{"formula": "LaAlO3 (amorphous)", "case": "reaction Al-O + H2 → Al-H + H-O of one molecule with one Al-O bond, one representative site: d(Al–O) = 1.76 Å, attacked Al neighbors 4 O, leaving O neighbors 2 Al + 1 La, ∠Al–O–X = 113°, 125° from this bond", "xc": "r2SCAN+rVV10", "remark": "this method missed its lab check on reaction energies; a learned potential made the glass; other bonds change too; the search is unsure in glasses with a metal; the attacked bond doesn't fully break", "ΔEr with respect to the isolated gas molecule and the empty glass host (exothermic if < 0) [eV]": 1.59}
{"formula": "gas-phase formation of Ti(CH3)Cl2I and SiH2ClI from Ti(CH3)Cl3 and SiH2I2 via ligand exchange", "xc": "transition-state theory with Eckart tunneling on PW6B95-D3(BJ)//ωB97X-D3(BJ)", "remark": "not checked against measurements", "log10 k_HPL at 100 °C (k in cm³/molecule/s)": -27.3, "log10 k_HPL at 200 °C (k in cm³/molecule/s)": -24.8, "log10 k_HPL at 300 °C (k in cm³/molecule/s)": -23.1, "log10 k_HPL at 400 °C (k in cm³/molecule/s)": -21.9}
{"formula": "HfO2/SiO2 on Si0.75Ge0.25(001) strained to Si", "case": "O atom (bonded to 2 Si at 1.61 to 1.63 Å with an angle of 147°; 2.5 Å from the defect's centre; 1.0 Å into the amorphous SiO2 from the Si0.75Ge0.25/SiO2 interface at the channel's upper face) at an O vacancy with added F (charge +1; at the Si0.75Ge0.25/SiO2 interface at the channel's upper face) in a stack", "xc": "HSE06 hybrid DFT", "remark": "one small model of the interface; the alloy is an ordered stand-in", "O IAO charge (ground state) [e]": -0.89}
{"formula": "a shorted capacitor of polar (Pca21) HfO2 (001) between Cr(110) electrodes", "case": "8 cation planes thick, bcc Cr strained to fit the film, abrupt single-domain model, polarization counted from cubic fluorite", "xc": "r2SCAN+rVV10", "remark": "not checked against measurements; the electrode is strained by up to 5.4%", "out-of-plane polarization at the film center normalized to the bulk value [%]": 102}
{"formula": "single WSe2 sheet", "case": "one impact of a neutral 25 eV Kr atom, incidence along the surface normal, lateral distance 0.51 Å to an Se at the top and 1.48 Å to a W 1.7 Å below the top, slab temperature 0 K", "xc": "r2SCAN molecular dynamics", "remark": "not checked against measurements; one trajectory, not a mean", "kinetic energy retained by the reflected krypton [eV]": 2.72, "Kr energy retention on reflection [%]": 10.9, "final polar angle of the scattered Kr atom relative to the surface normal [degrees]": 7, "change in flight direction of the Kr projectile on reflection [degrees]": 173}
{"formula": "uncoated AlN(10-10) substrate", "case": "ordered monolayer of the phosphonic acid C11H26NO3P (R-PO(OH)2 → RPO3H* + H*, R = 11-aminoundecyl, H* on a surface anion), 4.32 molecules/nm², 2 per cell", "xc": "optB88-vdW on rev-vdW-DF2 geometries", "remark": "not checked against measurements; protons moved, so the layer isn't quite the equation's product; the molecules pull a cation off the surface, and may etch it", "monolayer formation energy per molecule from the uncoated substrate and the vapor (negative values favorable) [eV]": -7.13}
{"formula": "V_O with added H near the a-La2O3/a-SiO2 interface", "case": "in the amorphous SiO2, 0.3 Å away from interface 1", "xc": "HSE06 hybrid DFT", "remark": "one site in one model", "net spin magnetic moment in charge state +1 [μB]": 0.00, "nearest-neighbor distance of the H atom, to Si, charge state +1 [Å]": 1.502, "Q(H) from IAO analysis, charge state +1 [e]": -0.25}
{"formula": "GaN (P63mc) with Ca on 6.25% of the Ga sites (2.7×10²¹ cm⁻³)", "case": "periodic array of neutral dopants, at the undoped r2SCAN lattice, no spin-orbit coupling", "xc": "r2SCAN meta-GGA", "remark": "not checked against measurements; the valence band edge is ill-defined", "energy of the lowest minority-spin VBM-derived level relative to the undoped VBM [eV]": -0.093, "spectral weight of the lowest VBM-derived level (minority spin) [%]": 63, "shift of the second-lowest minority-spin VBM-derived level upon doping [eV]": 0.343, "minority-spin spectral weight of the second-lowest level of the split valence band edge [%]": 29}
{"formula": "O* on Si-terminated tetragonal WSi2(112) with additional Si preadsorbed at a coverage of 16.9 nm⁻²", "case": "surface cell area 1.24 nm²", "xc": "rev-vdW-DF2", "remark": "the surface itself rearranges; the layer rearranges into a lower form than its reference; the layer has a lower arrangement that the search missed", "Bader net charge Q_ads [e]": -1.62, "ΔΦ_ads [eV]": 0.09, "ω_max of the adsorbate (harmonic) [cm^-1]": 633}
{"formula": "pre-reaction complex of the gas-phase silylation InF3 + SiH2Cl2 → In(SiHCl2)F2 + HF", "case": "multiplicity = 1", "xc": "r2SCAN-D4//ωB97X-D3(BJ)", "remark": "not checked against measurements", "H − H(separated reactants) at 298 K [kJ/mol]": -60.6}
{"formula": "individual Zr atom on the (100) surface of Pd", "xc": "RPBE", "remark": "the same calculation in r2SCAN+rVV10 missed its lab check on metal adatoms; the program warned about an electronic state; the slab's magnetism may be an artefact", "adsorption energy referenced to the isolated gas-phase atom (negative if bound) [eV]": -7.428}
{"formula": "reaction Ru(C2H5)Cp(CO)2* → Ru(C2H4)Cp(CO)2* + H* on Ru(10-15) precovered with 8.9 O per nm²", "case": "surface cell area 1.69 nm²", "xc": "harmonic transition-state theory on rev-vdW-DF2", "remark": "this method missed its lab check on clean surfaces' barriers; the layer rearranges into a higher form than its reference, and a lower one may exist; the layer has a lower arrangement that the search missed; the search may have missed a lower arrangement of the layer; may be too fast, as any rise to the separated fragments isn't counted; further bonds break past the saddle", "log10 of the forward rate constant in s⁻¹ at 200 °C": -1.1, "log10 of the forward rate constant in s⁻¹ at 300 °C": 1.3, "log10 of the forward rate constant in s⁻¹ at 400 °C": 2.9}
{"formula": "BaZrO3 (perovskite, 8 f.u.) with Mg-for-Zr substitution (×1) and O vacancy (×1)", "case": "most stable configuration found, fully relaxed, monoclinic Cm, pseudocubic a ≤ b ≤ c", "xc": "DFT (PBEsol)", "remark": "the same calculation in PBEsol on the r2SCAN+rVV10 structure missed its lab check", "ε∞,aa": 4.76, "optical dielectric constant along the b axis": 4.76, "optical dielectric constant along the c axis": 4.77}
{"formula": "GeO2 (amorphous)", "case": "reaction Ge-O + HBr → Ge-Br + H-O of one molecule with one Ge-O bond, for the bond with the lowest-energy transition state found", "xc": "r2SCAN+rVV10", "remark": "barely checked against measurements; a learned potential made the glass; probably about 0.2 eV too low, to judge by coupled cluster on molecules; the attacked bond doesn't fully break; a higher saddle may lie on the way", "reaction barrier measured from the molecule's most stable state beside the bond [eV]": 0.15}
{"formula": "bare GaN (10-10) substrate", "case": "C atom (in C2H5Al; bonded to 2 H, C and Al) of reacted AlEt3 (split into C2H5Al (on Ga and N) and 2 × C2H5 (on Ga)), surface coverage 1.01 nm⁻²", "xc": "r2SCAN ΔSCF on r2SCAN+rVV10 geometries", "remark": "not checked against measurements; other products may be lower", "core-level shift (CLS) of C 1s relative to carbon bonded to 2 H, one C and one Al in the free AlEt3 molecule [eV]": -0.09, "initial-state effect on the C 1s BE shift, referenced to C with 2 H, C and Al neighbours in gas-phase triethylaluminium [eV]": 1.19, "final-state part of the C 1s CLS vs. C bonded to 2 H, C and Al in gas-phase triethylaluminum [eV]": -1.28}
{"formula": "(110)-oriented silicon in which every top surface atom carries one H atom", "case": "etch step (*Si)(*SiH)SiBr2 + HBr(g) → (*SiH)SiBr3 + *SiH (HBr breaking the Si-Si back bond; once the site has reacted with 1 HBr), 1.25 nm² surface cell", "xc": "transition-state theory on rev-vdW-DF2//r2SCAN+rVV10", "remark": "r2SCAN+rVV10 missed its lab check on barriers; a lower path may exist", "log₁₀ of the barrier-crossing rate (s⁻¹ per free site) from the gas phase at 25 °C and 1 Torr": -21.3, "log₁₀ of the barrier-crossing rate (s⁻¹ per free site) from the gas phase at 250 °C and 1 Torr": -11.1, "log₁₀ of the barrier-crossing rate (s⁻¹ per free site) from the gas phase at 600 °C and 1 Torr": -5.6, "log10 of the rate constant in s⁻¹ for reaction from the adsorbed state at 25 °C": -16.1, "log10 of the rate constant in s⁻¹ for reaction from the adsorbed state at 250 °C": -4.2, "log10 of the rate constant in s⁻¹ for reaction from the adsorbed state at 600 °C": 2.2}